formula  symmetry  system  theory  remark  result
clean Cu(111)  -  band of the bend of NH bonded to C and two Cu (the highest in wavenumber of 4 such; one mode per cell) at the reacting site after the step aniline → NHPh* + H* (aniline dissociates at a bond to H), 0.9 nm² cell  PBEsol  not checked against measurements; the product may have lower forms  infrared intensity per cell for polarization perpendicular to the surface 6.3 km/mol
hydroxylated β-Ga2O3(010), with 5.8 terminal OH and 5.8 bridging OH per nm²  -  reaction O-GaCl2* + H2O → O-GaCl(OH)* + HCl (co-reactant's ligand exchange; following O-H* + GaCl3 → O-GaCl2* + HCl; the grafted Ga is bonded to one O and two OH of the surface), 1.37 nm² cell  rev-vdW-DF2//r2SCAN+rVV10  not checked against measurements  reactant adsorption energy (negative if bound) -0.75 eV; energy change on going from the separated reactants to the separated products 0.22 eV; reaction energy from separated reactants to adsorbed products, before desorption -0.18 eV; energy cost of desorbing the gaseous product from the surface 0.40 eV
ligand dissociation (Al(N(CH3)2)3Cl* → Al(N(CH3)2)2Cl* + N(CH3)2*) on the Al termination of NiAl(100)  -  -  r2SCAN+rVV10//rev-vdW-DF2  the same calculation in rev-vdW-DF2 missed its lab check  activation energy from the adsorbed reactant 0.74 eV
Si dangling bond with two Si and one O back bonds near the Si(001)/SiO2 interface  -  1.2 Å into the Si from interface 1, total charge 0, reaction: Si-H + HCl → Si-Cl + H2  r2SCAN+rVV10  one path at one site in one model; the reactants have a lower arrangement; not checked against measurements  forward activation energy 0.87 eV; EFS − EIS -1.38 eV
rutile TiO2  P42/mnm  Os on Ti's site, charge 0, spin 1, about D2h symmetry, nucleus: O with 3 Ti at 1.95 to 1.97 Å, 4.08 Å from the atom with the most spin, mean of 8 alike  r2SCAN on HSE06 geometries  -  ¹⁷O quadrupolar coupling constant CQ 1.35 MHz; ∫(ρ↑ − ρ↓) dV over the atom's Voronoi cell 0.003 electrons
amorphous 3:1:1 indium-gallium-zinc oxide  -  Zn atom (neighbours O at 2.04, 2.05, 2.05 and 2.27 Å; H at 1.92 Å; nearest metal In at 3.13 Å; 1.92 Å from the defect) at interstitial H (charge -1; as H on metal; nearest metals Zn at 1.9 Å, In at 1.9 Å, In at 2.1 Å, In at 3.1 Å and In at 3.2 Å)  LAK ΔSCF on r2SCAN geometries  not checked against measurements; a learned potential made the glass; usually not the lowest form at this charge; includes a lasting rearrangement of the glass; without the cell's charged background, about 0.2 eV higher per unit of positive charge  ΔEB(Zn 2p) with respect to the pristine-film Zn average 0.32 eV
CO2* → CO* + O* on Ir(211) with 9.1 × 10¹⁴ O atoms/cm² present beforehand  -  1.09 nm² cell  harmonic transition-state theory on RPBE//rev-vdW-DF2  the layer rearranges into a higher form than its reference, and a lower one may exist; the layer has a lower arrangement that the search missed; the search may have missed a lower arrangement of the layer  base-10 logarithm of the per-site reverse rate constant in s⁻¹ at 300 °C and unit coverages 2.3
Re  P6_3/mmc  diffusion of interstitial oxygen, in the slowest direction, within the (001) plane  RPBE + harmonic transition-state theory on rescaled r2SCAN geometries and vibrations  the same calculation in r2SCAN missed its lab check on diffusivities; reaching this path from the most stable site may cost more  log₁₀ D (D in m²/s) at 100 °C -25.2; log₁₀ D (D in m²/s) at 400 °C -16.7; log₁₀ D (D in m²/s) at 800 °C -12.8; activation energy for diffusion from the Arrhenius slope at 400 °C 1.42 eV; common logarithm of the diffusion frequency factor D₀ in m²/s at 400 °C -6.1
the gas-phase dissociative electron attachment e⁻ + AlCl(NMe2)2 → AlCl(NMe2) + NMe2⁻  -  -  CCSD(T)//ωB97X-D3(BJ)  not checked against measurements  thermochemical onset at 0 K 3.45 eV
bare m-ZrO2(001) surface  -  ordered monolayer of the carboxylic acid C11H5F17O2 (R-COOH → RCOO* + H*, R = 1H,1H,2H,2H-perfluorodecyl, H* on a surface anion), 1.86 molecules per nm², 1 per cell  r2SCAN+rVV10 on rev-vdW-DF2 geometries  not checked against measurements; the surface may rebuild to a lower form; includes a rearrangement of the surface  average reaction energy per adsorbate (uncoated surface and gas as reference, negative = favourable) -3.72 eV
m-HfO2  -  interstitial lithium paired with a strontium-for-hafnium substitution (Li_i–Sr_Hf), charge 0, spin 1/2, about C1 symmetry, nucleus: Sr with 7 O at 2.27 to 2.52 Å, part of the defect, 4.43 Å from the atom with the most spin  HSE06  this charge is never the stable one  atomic f spin population ρf (PAW sphere) 0.001 electrons
gaseous Si(vinyl)Cl  -  name: chloro(vinyl)silicon  binary-encounter-Bethe (BEB) theory on G0W0 levels//ωB97X-D3(BJ)  not checked against measurements  total EI cross section (70 eV) 12.2 Å²; total EI cross section (100 eV) 11.6 Å²; total EI cross section (200 eV) 8.77 Å²; total EI cross section (500 eV) 4.96 Å²; total EI cross section (1000 eV) 2.96 Å²
single Ge impurity atom in glassy SiO2 with 1 OH group to 6 Si  -  charge 0, mean over cells' lowest sites  DD-PBE0 on r2SCAN geometries  not checked against measurements; the glass is a bond-switching model  incorporation energy relative to an isolated Ge atom -2.31 eV
low-density a-InGaZnO4 (ρ = 5.24 g/cm³)  -  In atom (neighbours O at 2.01, 2.07, 2.10 and 2.11 Å; nearest metal Zn at 3.02 Å; 4.81 Å from the defect) at an O vacancy holding one H (charge 0; as H on metal; the missing O was bonded to 2 In and 2 Zn; nearest metals Zn at 1.8 Å, Zn at 2.0 Å, Ga at 3.3 Å, In at 3.3 Å and In at 3.4 Å)  LAK on r2SCAN geometries  a learned potential made the glass; it may ionize in a larger cell; this form is never the stable one in HSE06  integrated s spin density within the atom's PAW sphere 0.002 electrons; spin-up minus spin-down p occupancy of the atom's PAW sphere 0.000 electrons; d-orbital spin population in the atom's PAW sphere 0.000 electrons
CF2 adsorbed on Si(111), with one OH on each top Si atom  -  coverage 0.87 per nm², reacted: its C on 2 Si, inserted into a surface bond, and in the surface 1 Si-Si bond opened  HSE06-D3//r2SCAN+rVV10  not checked against measurements; an idealized termination; other products may be lower  E_ads for reactive adsorption from the gas phase (negative if exothermic) -1.45 eV
H_i near the SiO2/Si0.75Ge0.25(110) interface, Si0.75Ge0.25 strained to Si  -  0.2 Å into the Si0.75Ge0.25 from interface 1, bonded to 1 Si at charge +1, bonded to 1 Si at charge -1  HISS  one site in one model; its rebonding leaves an atom further out short of a bond; its depth differs with its charge; the same calculation in HSE06 missed its lab check  (+1/-1) charge transition level above the VBM of Si0.75Ge0.25 0.88 eV
originally adsorbate-free Ge(100) with buckled dimer rows in p(2×2) order, with 1.6 S nm⁻² added by adsorption  -  removal of one surface atom as Ge(g), 1.28 nm² cell  RPBE//r2SCAN+rVV10  not checked against measurements; a rebuilt layer, which a real surface needn't reach; an upper bound  energy cost of removal at the easiest site found, with any ligands abstracted from the surface 3.63 eV
addition MoO2(acac)2(g) + HCHO(g) → Mo(HCOO)(acac)2(OH)(g)  -  acac: acetylacetonate  PBE0-D3(BJ)//ωB97X-D3(BJ)  not checked against measurements  TS enthalpy at 298 K vs. separated reactants (triplet path, step 1 of 2) 206.7 kJ mol⁻¹
gaseous Si(OH)2  -  name: dihydroxosilicon  G0W0@ωB97X-D3(BJ)//ωB97X-D3(BJ)  -  binding energy of occupied level 7, counted from the highest, with levels of like energy grouped 19.2 eV
(O2)_i in a-InGaO (In:Ga = 1:5)  -  Fermi level at the conduction band minimum, against O2 gas  r2SCAN  a learned potential made the glass; not checked against measurements, and a related check on crystals missed; without dispersion  std. dev. of E_form over sites bordering voids at charge 0 0.29 eV; std. dev. of E_form over sites bordering voids at charge -1 0.32 eV; std. dev. of E_form over sites bordering voids at charge -2 0.35 eV
gas-phase ligand exchange Ti(N(CH3)2)2Cl2 + Si2H6 → TiH(N(CH3)2)Cl2 + CH3N(CH3)SiH2SiH3  -  -  PW6B95-D3(BJ)//ωB97X-D3(BJ)  not checked against measurements; the saddle lies below the separated products  enthalpy of the singlet transition state relative to the separated reactants at 298 K 39.0 kJ mol⁻¹
reaction Al(CH3CH(CH2)CH3)3Br* + ZrBr3* → Al(CH3CH(CH2)CH3)2Br* + Zr(CH3CH(CH2)CH3)Br3* on Al-terminated D023-ZrAl3(110)  -  -  rev-vdW-DF2  this method puts whole depositions too far uphill  energy of reaction with all species adsorbed separately -0.92 eV
SiO2(101) (α-cristobalite) with 4.9 F nm⁻²  -  ligand transfer F* + HBr → Br* + HF, which hands Br to a top Si atom (originally bonded to 3 O and 1 F), 1.63 nm² cell  ωB97M-V//r2SCAN+rVV10  not checked against measurements  reactant adsorption energy before reaction (negative means binding) -0.23 eV; energy change of reaction, separated reactants to products after desorption 0.57 eV; reaction energy from the separated reactants to the adsorbed products, before desorption 0.38 eV; desorption energy of the gaseous reaction product 0.18 eV
gaseous SnEt3  -  name: triethyltin  binary-encounter-Bethe (BEB) theory on G0W0 levels//ωB97X-D3(BJ)  not checked against measurements  electron-impact ionization rate constant (Maxwellian EEDF, Te = 2 eV) 1.1e-15 m³/s; electron-impact ionization rate constant (Maxwellian EEDF, Te = 3 eV) 6.9e-15 m³/s; electron-impact ionization rate constant (Maxwellian EEDF, Te = 5 eV) 3.8e-14 m³/s; electron-impact ionization rate constant (Maxwellian EEDF, Te = 10 eV) 1.8e-13 m³/s
alpha-Al2O3  R-3c  Ga on Al's site next to N on O's site, charge 0, spin 1/2, about C1 symmetry, nucleus: O with 4 Al at 1.87 to 2.03 Å, 2.69 Å from the atom with the most spin  PBEsol on HSE06 geometries  -  isotropic ¹⁷O HFCC -10.6 MHz; anisotropic part b of the ¹⁷O hyperfine interaction (A∥ = a_iso + 2b) -8.95 MHz; ¹⁷O quadrupolar coupling constant CQ 2.26 MHz; ∫(ρ↑ − ρ↓) dV over the atom's Voronoi cell 0.054 electrons
heavily doped InSb (F-43m) with 1.56% substitution of Sb by N ([N] = 2.3×10²⁰ cm⁻³)  -  periodic array of neutral dopants, at the undoped r2SCAN+rVV10 lattice, no spin-orbit coupling  LAK on r2SCAN geometries  not checked against measurements; the doped cell is a semimetal  doped-to-undoped conduction band velocity ratio at the filling level for one electron per dopant, corrected for supercell band folding 0.96; retained spectral weight (unfolded conduction band, at the level for 1 electron/dopant) 87 %; proportion of conduction-band wavefunction weight on N sites at EF assuming one electron per dopant 0.6 %; host CB weight on the substitution site before doping (at EF for one electron per dopant) 0.8 %
trivalent germanium center (three Ge-Ge back bonds) plus added hydrogen near the (001) Ge/SiO2 boundary  -  1.0 Å into the Ge from interface 2  HISS  one site in one model; a lower structure may be missing; not checked against measurements  binding energy with respect to atomic H (positive = exothermic binding), q = 0 → 0 3.20 eV; Eb vs. free H atom (EF = EV of Ge, positive if bound) 3.20 eV; energy required to remove H as a free atom with EF at the center of the Ge bandgap 2.93 eV; binding energy Eb with respect to a free H atom (EF at the Ge CBM, Eb > 0 if bound) 2.47 eV
amorphous 10:1:1 indium-gallium-zinc oxide  -  In atom (bonded to 6 O at 2.10 to 2.50 Å), defect-free, quenched sample 5  r2SCAN  such values missed their lab check, which had only other elements; a learned potential made the glass  indium-115 quadrupolar coupling C_Q -219 MHz; asymmetry parameter of the nuclear quadrupole interaction 0.83
PtAl2  Fm-3m  fluorite-type structure, in hydrostatic tension  r2SCAN  -  engineering volume strain εV at a direction-averaged linear strain of 0.8% 2.4 %; engineering volume strain εV at a direction-averaged linear strain of 2% 6.1 %; engineering volume strain εV at a direction-averaged linear strain of 4% 12.5 %; engineering volume strain εV at a direction-averaged linear strain of 6% 19.1 %; engineering volume strain εV at a direction-averaged linear strain of 8% 26.0 %; engineering volume strain εV at a direction-averaged linear strain of 10% 33.1 %
ordinary-density a-SiO2 from a bond-switching model, with one extra Ir atom  -  mean over cells' lowest sites  r2SCAN+rVV10 on r2SCAN geometries  not checked against measurements; the glass is a bond-switching model; inside a band  ε(+3/+2) − Ev -1.07 eV
unsupported (110) slab of rutile SnO2 (space group P42/mnm) containing 6 cation layers  -  2×1 cell, bare, doped with 1 Ti for Sn per 43 Å² cell, dopants in the outermost cation layer  LDA on r2SCAN+rVV10 geometries  the same calculation in r2SCAN+rVV10 missed its lab check  E_segr relative to Ti in the middle of the slab (negative means segregation is preferred) -0.556 eV per Ti
the reaction Rh(acac)(CO)2* → Rh(CO)2* + acac* on Rh(211) precovered with 7.9 O per nm²  -  1.78 nm² cell, acac: acetylacetonate  harmonic transition-state theory on r2SCAN+rVV10//rev-vdW-DF2  the same calculation in rev-vdW-DF2 missed its lab check on clean surfaces' barriers; the surface itself rearranges; DFT didn't follow the whole path; the slab's lower magnetic state isn't used; may be too fast, as any rise to the separated fragments isn't counted  log10 k_fwd (s⁻¹) at 200 °C 6.4; log10 k_fwd (s⁻¹) at 300 °C 7.5; log10 k_fwd (s⁻¹) at 400 °C 8.2; log10(reaction probability per collision from the gas) at 300 °C, site blocking by the layer ignored 0.0